DFT results

| formula | space group | case | theory | remark | result |
|---|---|---|---|---|---|
| monoclinic HfO₂ | P2₁/c, #14 | fluorine on the oxygen site complexed with lanthanum on the hafnium site, charge 0, on the O site with 3 Hf at 2.04 to 2.14 Å, atom: O with 2 Hf at 1.98 to 2.09 Å and 1 La at 2.24 Å, 2.2 Å from the defect | r2SCAN ΔSCF | such values missed their lab check | O 1s core-level shift relative to the same site in the perfect crystal -0.39 eV; ΔE_B(O 1s) relative to the perfect-crystal O site average -0.64 eV; initial-state O 1s binding-energy shift with respect to the corresponding site in the pristine crystal -0.38 eV; final-state relaxation contribution to the O 1s BE shift from the perfect-lattice value at the same site -0.01 eV |
| α-quartz SiO₂(101̄0) with 7.6 vicinal ≡Si-OH per nm² | - | Cl atom (bonded to Hf; 2.3 Å above the adsorbate-free surface's top heavy atom; one of 3 alike) of intact adsorbed HfCl4, at a coverage of 0.76/nm² | r2SCAN ΔSCF on r2SCAN+rVV10 geometries | its lab check passed, but had no case like this | Cl 2p3/2 core-level binding energy (CLBE, from the surface's pre-adsorption vacuum level, aligned to one measured peak) 204.96 eV |